With PBE, we obtain for TiReSe4 (space group P-6m2) a magnetic moment per atom of 0.05 μB per atom.
Calculations on TiNbRu2 (space group P4/mmm) (-2.25% axial strain in the [110] direction) with PET-OMat-S (machine-learned potential) yield a V/N of 15.2 A^3/atom.
Calculations on CsPbBr2I (space group Amm2) with r2SCAN yield a V/N of 44.8 A^3/atom.
Calculations on VOCl (space group Pmmn) with r2SCAN+rVV10 yield a magnetic moment per atom of 0.67 μB per atom.
With PBE, we obtain for Ta2N (space group P-3m1) a DOS near E_F (about ±0.2 eV) of 0.374 states/eV per atom and a mean Fermi velocity ⟨v_F⟩ of 6.565 10⁵ m/s.
With optB88-vdW, we obtain for double perovskite Sr2ZnWO6 (space group P2_1/c) (-1.5% axial strain in the [010] direction) (remark: doubtful) an average electron effective mass of 2.03 m0.
Calculations on Li2InAlTe4 (space group I-4) with PBE yield a V/N of 32.1 A^3/atom.
With r2SCAN, we obtain for Sn2Pb2Se3Te (space group P4/mmm) a formation energy of -0.46 eV atom⁻¹.